crystal, system, theory, remark, ¹⁷O C_Q [MHz]
amorphous InGaZnO4 of low density (4.75 g/cm³), "O atom (bonded to 2 In, 1 Ga and 1 Zn; 2.81 Å from the defect) at interstitial H (charge -1; as H on metal; nearest metals Ga at 1.6 Å, In at 2.9 Å, Zn at 2.9 Å, In at 3.1 Å and Zn at 3.1 Å)", LAK on r2SCAN geometries, "such values missed their lab check; a learned potential made the glass; the structure isn't a minimum in HSE06; usually not the lowest form at this charge; includes a lasting rearrangement of the glass; the sign means little, as η is near 1", -2.66